* interstitial N in the subsurface of Ni/Si-terminated NiSi(111), axes b < a < c, the most weakly bound atom of an adsorbed layer of 5.2 N atoms/nm² (4 per cell), with the others left on the surface, most stable site 2.15 to 4.3 Å deep: rev-vdW-DF2 (remark: this method missed its lab check on pure metals; the layer reconstructs the surface, and other reconstructions may be lower) energy relative to adsorbed N 2.23 eV
* nitrogen interstitial in the subsurface region of Rh(111), N coverage 5.3 atoms/nm² (3 per cell), most weakly bound atom at its most stable site 2.15–4.3 Å below the surface, the rest staying adsorbed: r2SCAN+rVV10 on rescaled rev-vdW-DF2 geometries (remark: the same calculation in rev-vdW-DF2 missed its lab check on pure metals; the slab may have a lower magnetic state) energy relative to adsorbed N 1.93 eV
* subsurface interstitial N under the W(110) surface, the most weakly bound atom of an adsorbed layer of 5.3 N atoms/nm² (3 per cell), with the others left on the surface, most stable site 2.15 to 4.3 Å deep: BEEF-vdW on rescaled rev-vdW-DF2 geometries (remark: the same calculation in rev-vdW-DF2 missed its lab check on pure metals) energy relative to adsorbed N 2.94 eV
* nitrogen interstitial in the subsurface region of Ir(111), N coverage 10.3 atoms/nm² (6 per cell), most weakly bound atom at its most stable site 2.15–4.3 Å below the surface, the rest staying adsorbed: BEEF-vdW on rescaled rev-vdW-DF2 geometries (remark: the same calculation in rev-vdW-DF2 missed its lab check on pure metals; reference state: metastable, as a structure with two adatoms bonded lies lower) energy relative to adsorbed N 1.60 eV
* nitrogen interstitial in the subsurface region of Pt(111), N coverage 4.2 atoms/nm² (2 per cell), most weakly bound atom at its most stable site 2.15–4.3 Å below the surface, the rest staying adsorbed: r2SCAN+rVV10 on rescaled rev-vdW-DF2 geometries (remark: the same calculation in rev-vdW-DF2 missed its lab check on pure metals; reference state: metastable, as a structure with two adatoms bonded lies lower) energy relative to adsorbed N 1.03 eV
* subsurface interstitial N under the Mo(110) surface, the most weakly bound atom of an adsorbed layer of 5.3 N atoms/nm² (3 per cell), with the others left on the surface, most stable site 2.15 to 4.3 Å deep: BEEF-vdW on rescaled rev-vdW-DF2 geometries (remark: the same calculation in rev-vdW-DF2 missed its lab check on pure metals) energy relative to adsorbed N 1.74 eV
* subsurface N interstitial at the Si-terminated C54 TiSi$_{2}$(111) surface, axes a < b < c, the most weakly bound atom of an adsorbed layer of 4.4 N atoms/nm² (3 per cell), with the others left on the surface, most stable site up to 2.15 Å deep: RPBE on rescaled rev-vdW-DF2 geometries (remark: the same calculation in rev-vdW-DF2 missed its lab check on pure metals; the clean surface is partly reconstructed) energy relative to adsorbed N 1.11 eV
* nitrogen interstitial in the subsurface region of Ru(0001), weakest-bound N at 10.5 atoms/nm² (6/cell), most stable subsurface site at depth ≤ 2.15 Å, others still adsorbed: r2SCAN+rVV10 on rescaled rev-vdW-DF2 geometries (remark: the same calculation in rev-vdW-DF2 missed its lab check on pure metals; reference state: metastable, as a structure with two adatoms bonded lies lower) energy relative to adsorbed N 0.46 eV